Simulation summary

formula; space group; system; theory; remark; result
SrPbRu2O6; Imm2; -; DFT-r2SCAN; -; "DOS near EF (about ±0.2 eV) 0.292 states/eV per atom; DOS spin polarization near EF -94.11 %; highest spin magnetic moment among all atomic sites 1.439 Bohr magnetons"
rock-salt AgF; Fm-3m; -2.4% uniaxial strain along [001]; TPSS; doubtful; DOS near EF (about ±0.2 eV) 0.185 states/eV per atom